[PBEsol] InAu2Mg3 (P4/mmm): minimum optical phonon frequency ω_min at the Γ point (imaginary modes negative) = 52.42 cm⁻¹